Compound, Symmetry, Functional, Result
YPt6B2, P6/mmm, r2SCAN, elastic constant C11 305 GPa; elastic constant C12 153 GPa; elastic constant C13 107 GPa; elastic constant C33 411 GPa; elastic constant C44 20.7 GPa
YMn₂AlO₂(BO₃)₂, Pc, r²SCAN+U, NN B–O separation 1.36 Å; NN Al–O separation 1.84 Å; NN Mn–O separation 2.10 Å; NN Y–O separation 2.17 Å